DFT results

GGA-PBEsol predicts that MnSnNi₆ in Fm3̄m, cubic has a volume of 11.7 Å³ per atom.